First-principles data

## Ca2Mg2Au4AlGa (space group C222, #21)
PBEsol results
remark: doubtful
DOS within ~0.2 eV of E_F: 0.426 states/eV per atom

## HgBiP (space group P3m1, #156)
r²SCAN results
DOS within ~0.2 eV of E_F: 0.228 states/eV per atom

## Co5Al4Si (space group P4/mmm, #123)
PBEsol results
DOS within ~0.2 eV of E_F: 0.547 states/eV per atom
electron spin polarization in an energy window around E_F: 20.36 %
G_VRH: 105.5 GPa
VRH Young's modulus: 269.2 GPa
elastic tensor component C11: 309.1 GPa
elastic tensor component C12: 139.5 GPa

## tungsten dioxide (space group Fm-3m, #225), +1% equibiaxial strain in (001)
MS-B86bl results
DOS within ~0.2 eV of E_F: 1.463 states/eV per atom
average v_F: 1.923 10⁵ m/s
E_strained − E_unstrained: 0.901 meV atom⁻¹
mean in-plane stress (negative in compression): 2.178 GPa

## La5TiIn2N2 (space group I4/mmm, #139)
r²SCAN results
remark: doubtful: the average over energy may be far from the value at the Fermi level itself, and can even change the other way
DOS within ~0.2 eV of E_F: 0.570 states/eV per atom

## Pd2CuZn6 (space group P-62m)
HSE06 results
DOS within ~0.2 eV of E_F: 0.228 states/eV per atom

## LaPtIn3 (space group I4mm, #107)
rVV10 results
DOS within ~0.2 eV of E_F: 0.516 states/eV per atom

## CaCo2SiGe (space group I4mm)
LAK results
DOS within ~0.2 eV of E_F: 0.334 states/eV per atom